Calculated properties

Within RPBE//rev-vdW-DF2, the reaction Ni(iPr-amd)2* → Ni(CH3CH(CH3)NC(CH2)NCH(CH3)CH3)(iPr-amd)* + H* on Si-terminated NiSi2(111) (iPr-amd: N,N'-diisopropylacetamidinate) (remark: this method puts whole depositions too far uphill) is found to have a ΔE<sub>rxn</sub> (species adsorbed separately) of -0.02 eV.

CH<sub>3</sub>CHC(O)CHC* → CH<sub>3</sub>CC(O)CHC* + H* on Ru(0001) was studied in r²SCAN+rVV10//rev-vdW-DF2 (remark: not checked against measurements), where its ΔE<sub>rxn</sub> (species adsorbed separately) equals 0.23 eV.

the reaction MoO(acac)2(OH)* + H* → MoO(acac)2* + H2O* on Mo(321) (acac: acetylacetonate) was studied in optB88-vdW//rev-vdW-DF2 (remark: this method puts whole depositions too far uphill), where its ΔE<sub>rxn</sub> (species adsorbed separately) equals 0.95 eV.

CHOH* → COH* + H* on Ir(211) was studied in RPBE//rev-vdW-DF2 (remark: not checked against measurements), where its ΔE<sub>rxn</sub> (species adsorbed separately) equals -0.55 eV.

CCHCHC(a) → 2 CHC(a) over the Al/Ir-terminated IrAl(110) facet was studied in RPBE//rev-vdW-DF2 (remark: not checked against measurements), where its ΔE<sub>rxn</sub> (species adsorbed separately) equals 0.73 eV.

Within r²SCAN+rVV10, the reaction CF3COOH → O2CCF3* + H* (opening one of the surface's Si-O bonds) on amorphous SiO<sub>2</sub> film surface with an areal OH density of 4.1/nm² (1.45 nm² supercell) (remark: not checked against measurements; one patch of a glass that a learned potential made; the slab has a lower form) is found to have a ΔE<sub>rxn</sub> (separated reactants → adsorbed products, surface annealed) of -0.63 eV.

The reaction Ru(tmm)(CO)3 → Ru(tmm)(CO)2* + CO (Ru(tmm)(CO)3 = tricarbonyl(trimethylenemethane)ruthenium) at a full inhibitor layer of acetic acid (bound by AcOH + NH2* → C2H3O2* + NH3; 4.3 per nm²) on NH<sub>2</sub>/NH-terminated amorphous Si<sub>3</sub>N<sub>4</sub> (4.3 NH<sub>2</sub>/nm², 4.3 NH/nm²) (1.16 nm² supercell) was studied in HSE06-D3(BJ)//r²SCAN+rVV10 (remark: not checked against measurements; its edge-sharing tetrahedra may be unusually reactive; one patch of a glass that a learned potential made; the slab has a lower form), where its reaction energy from the separated reactants to the separated products equals 1.42 eV.

Within rev-vdW-DF2, the reaction CH3CH(CH3)O* → CH3C(CH3)O* + H* on Si-terminated C49-TiSi2(021) (axes a < c < b) (remark: not checked against measurements; the surface itself rearranges) is found to have a ΔE<sub>rxn</sub> (species adsorbed separately) of 0.51 eV.